Within r²SCAN, Fe₅Co₃ (Pmmm) is found to have an average partial charge on iron by Bader partitioning of 0.16 e and an average partial charge on cobalt by Bader partitioning of -0.26 e.
Within r2SCAN+rVV10, Cu₂CdI₂Br₂ (P2) is found to have an average partial charge on copper by Bader partitioning of 0.45 e, an average partial charge on cadmium by Bader partitioning of 0.90 e, an average partial charge on iodine by Bader partitioning of -0.37 e and an average partial charge on bromine by Bader partitioning of -0.54 e.
Within r²SCAN, Mg13Al16 (I-43m) is found to have an average partial charge on magnesium by Bader partitioning of 1.43 e and an average partial charge on aluminum by Bader partitioning of -1.16 e.
Within r2SCAN+rVV10, K₂Ag₂PaSe₄ (C2/m) is found to have an average partial charge on potassium by Bader partitioning of 0.81 e, an average partial charge on silver by Bader partitioning of 0.20 e, an average partial charge on protactinium by Bader partitioning of 2.08 e and an average partial charge on selenium by Bader partitioning of -1.02 e.
Within r²SCAN, ZrNi₂Rh (P4/mmm) is found to have an average partial charge on zirconium by Bader partitioning of 1.64 e, an average partial charge on nickel by Bader partitioning of -0.38 e and an average partial charge on rhodium by Bader partitioning of -0.88 e.
Within r²SCAN, Sc₅GaGe₂ (I4/mcm) is found to have an average partial charge on scandium by Bader partitioning of 1.36 e, an average partial charge on gallium by Bader partitioning of -2.49 e and an average partial charge on germanium by Bader partitioning of -2.04 e.
GdCdTiSbO₇ (Imma) was studied in r²SCAN, where its average partial charge on gadolinium by Bader partitioning equals 2.21 e, its average partial charge on cadmium by Bader partitioning equals 1.36 e, its average partial charge on titanium by Bader partitioning equals 2.40 e, its average partial charge on antimony by Bader partitioning equals 3.11 e and its average partial charge on oxygen by Bader partitioning equals -1.30 e.
Within r²SCAN, Ce2Fe17N3 (R-3m) is found to have an average partial charge on cerium by Bader partitioning of 1.61 e, an average partial charge on iron by Bader partitioning of 0.08 e and an average partial charge on nitrogen by Bader partitioning of -1.50 e.
TlAcUO₆ (P3̄1c) was studied in r²SCAN, where its average partial charge on thallium by Bader partitioning equals 1.64 e, its average partial charge on actinium by Bader partitioning equals 2.40 e, its average partial charge on uranium by Bader partitioning equals 2.98 e and its average partial charge on oxygen by Bader partitioning equals -1.17 e.
Rb₃TiF₇ (P4/mbm) was studied in r²SCAN, where its average partial charge on rubidium by Bader partitioning equals 0.92 e, its average partial charge on titanium by Bader partitioning equals 2.53 e and its average partial charge on fluorine by Bader partitioning equals -0.75 e.
Within r2SCAN+rVV10, C₆H₃ClF₅N (P1̄) is found to have an average partial charge on carbon by Bader partitioning of 0.62 e, an average partial charge on hydrogen by Bader partitioning of 0.51 e, an average partial charge on nitrogen by Bader partitioning of -1.20 e, an average partial charge on chlorine by Bader partitioning of -0.72 e and an average partial charge on fluorine by Bader partitioning of -0.66 e.
FrLiPbO₃ (P2₁/m) was studied in r²SCAN, where its average partial charge on francium by Bader partitioning equals 0.86 e, its average partial charge on lithium by Bader partitioning equals 0.88 e, its average partial charge on lead by Bader partitioning equals 2.00 e and its average partial charge on oxygen by Bader partitioning equals -1.25 e.
MgTi3N (Cmcm) was studied in r²SCAN, where its average partial charge on magnesium by Bader partitioning equals 1.28 e, its average partial charge on titanium by Bader partitioning equals 0.34 e and its average partial charge on nitrogen by Bader partitioning equals -2.30 e.
Within r²SCAN, La3BiSn4O14 (R-3m) is found to have an average partial charge on lanthanum by Bader partitioning of 2.18 e, an average partial charge on bismuth by Bader partitioning of 1.97 e, an average partial charge on tin by Bader partitioning of 2.57 e and an average partial charge on oxygen by Bader partitioning of -1.34 e.
CaY₄Zn₅ (P4/mmm) was studied in r²SCAN, where its average partial charge on calcium by Bader partitioning equals 1.30 e, its average partial charge on yttrium by Bader partitioning equals 1.48 e and its average partial charge on zinc by Bader partitioning equals -1.45 e.
Within r²SCAN, Na₆U₂Mo₄O₂₁ (P1̄) is found to have an average partial charge on sodium by Bader partitioning of 0.90 e, an average partial charge on uranium by Bader partitioning of 3.06 e, an average partial charge on molybdenum by Bader partitioning of 2.73 e and an average partial charge on oxygen by Bader partitioning of -1.07 e.
RbNaMnCl4 (P21/m) was studied in r2SCAN+U+rVV10, where its average partial charge on rubidium by Bader partitioning equals 0.88 e, its average partial charge on sodium by Bader partitioning equals 0.89 e, its average partial charge on manganese by Bader partitioning equals 1.38 e and its average partial charge on chlorine by Bader partitioning equals -0.79 e.
Within r²SCAN, Li₁₃Cd₃ (Amm2) is found to have an average partial charge on lithium by Bader partitioning of 0.84 e and an average partial charge on cadmium by Bader partitioning of -3.32 e.
Mg₂RhIn₂ (Ibam) was studied in r²SCAN, where its average partial charge on magnesium by Bader partitioning equals 1.47 e, its average partial charge on rhodium by Bader partitioning equals -1.70 e and its average partial charge on indium by Bader partitioning equals -0.61 e.
Within r2SCAN+U, Sr2CaNpO6 (P21/c) is found to have an average partial charge on strontium by Bader partitioning of 1.62 e, an average partial charge on calcium by Bader partitioning of 1.58 e, an average partial charge on neptunium by Bader partitioning of 2.77 e and an average partial charge on oxygen by Bader partitioning of -1.27 e.
Y2Sc4Ge3O2 (I4/mmm) was studied in r²SCAN, where its average partial charge on yttrium by Bader partitioning equals 1.71 e, its average partial charge on scandium by Bader partitioning equals 1.57 e, its average partial charge on germanium by Bader partitioning equals -2.23 e and its average partial charge on oxygen by Bader partitioning equals -1.49 e.
WRh4Zn3 (P4/mmm) was studied in r²SCAN, where its average partial charge on tungsten by Bader partitioning equals 1.09 e, its average partial charge on rhodium by Bader partitioning equals -0.60 e and its average partial charge on zinc by Bader partitioning equals 0.43 e.
NaCe(CO₃)₂ (Pmc2₁) was studied in r2SCAN+U, where its average partial charge on sodium by Bader partitioning equals 0.90 e, its average partial charge on cerium by Bader partitioning equals 2.28 e, its average partial charge on carbon by Bader partitioning equals 2.36 e and its average partial charge on oxygen by Bader partitioning equals -1.32 e.
Within r2SCAN+U, LiGaVO₄ (C2/m) is found to have an average partial charge on lithium by Bader partitioning of 0.91 e, an average partial charge on gallium by Bader partitioning of 1.99 e, an average partial charge on vanadium by Bader partitioning of 2.22 e and an average partial charge on oxygen by Bader partitioning of -1.28 e.